Calculated properties

PBEsol on HSE06 geometries predicts that an yttrium–tungsten defect pair (Y_Hf–W_Hf) in monoclinic HfO2 in #14 (charge -1, spin 1, about C1 symmetry, nucleus: W with 7 O at 1.99 to 2.19 Å, part of the defect and with the most spin) (remark: transition-metal guests' couplings missed their lab check; the orbital term is left out, and may be large; the isotropic part lacks core polarization) has an axial hyperfine parameter b for ¹⁸³W (with A∥ = a + 2b) of 9.93 MHz.